Calculated properties

Calculations on HfCoNi2Si4 (Pm) with MACE-MPA-0 (machine-learned potential) (remark: without LO-TO splitting) yield a highest zone-center phonon frequency of 410 cm⁻¹.
Calculations on ordered Mg₀.₅Zn₀.₅O (R3m, no. 160) ((0001) in-plane biaxial strain of +0.8%) with PET-MAD-S 1.6 (machine-learned potential) yield a volume of 11.9 Å³ per atom.
With PBE+D3(BJ), we obtain for Mg₂CdCaSe₄ (Cm, no. 8) (+3% (001) biaxial strain, out-of-plane dimension fixed) a mean electron effective mass of 0.19 electron masses.
Calculations on ordered PbSe₀.₅Te₀.₅ (P4mm, no. 99) (ε = +1% along [001], all other strain components zero) with DFT (r2SCAN) yield an energy relative to the unstrained cell of 0.612 meV/atom and a uniaxial stress, positive in tension of 0.631 GPa.
Calculations on B2 rhodium aluminide (Pm3̄m, no. 221) with DFT (r2SCAN) yield a bulk modulus of 211 GPa.
Calculations on CoNiCu (P3m1, no. 156) ((101̄0) in-plane biaxial strain of -0.75%) with DFT (LDA) yield a density of states within about 0.2 eV of the Fermi level of 1.036 states/eV per atom, a mean Fermi velocity of 2.991 10⁵ m/s, a spin polarisation near the Fermi level of -62.73 %, a largest spin moment on one atom of 1.420 μB, an energy relative to the unstrained cell of 1.598 meV/atom and a mean in-plane stress, positive in tension of -3.167 GPa.
With DFT (r2SCAN), we obtain for manganese(II) aluminate spinel (Fd3̄m, no. 227) (-2.4% (001) biaxial strain, out-of-plane dimension fixed) a net magnetic moment of 0.00 μB per atom.
Calculations on GST-124 (I4̄m2, no. 119) with MACE-MPA-0 (machine-learned potential) yield a volume of 32.1 Å³ per atom.
With MACE-MPA-0 (machine-learned potential), we obtain for ordered Sc₀.₅In₀.₅N (R3̄m, no. 166) a volume of 12.2 Å³ per atom.
Calculations on CdSnO₂ (P2₁/m, no. 11) with PBE+D3(BJ) yield a mean electron effective mass of 0.42 electron masses.
With DFT-PBEsol, we obtain for ordered In₁.₅Ga₀.₅O₃ (R32, no. 155) ((101̄0) in-plane biaxial strain of +2.25%) a theoretical smallest direct gap of 1.152 eV.
With hybrid DFT (HSE06), we obtain for half-Heusler ZrCoAs a theoretical smallest direct gap of 2.849 eV.
With DFT (r2SCAN), we obtain for Sr2HfTiO6 (Amm2) a lattice constant a of 7.960 Å, a lattice constant b of 5.712 Å, a lattice constant c of 5.741 Å, a density of 6.330 g/cm³, a mean distance to the nearest neighbour of 2.091 Å and a shortest distance from Sr to its first shell of neighbours of 2.699 Å.
Calculations on Zn₂Pd₃ (Fmmm, no. 69) with DFT (r2SCAN) yield a volume of 14.2 Å³ per atom.
Calculations on ordered WS₁.₇₅Se₀.₂₅ (P3m1, no. 156) (+1.6% uniaxial strain parallel to [11̄00]) with PET-OMat-S+D3(BJ) (machine-learned potential) yield an energy relative to the unstrained cell of 3.006 meV/atom and a uniaxial stress, positive in tension of 3.339 GPa.
With DFT-PBE, we obtain for ZrGeH₂ (Pmm2, no. 25) a volume of 12.9 Å³ per atom.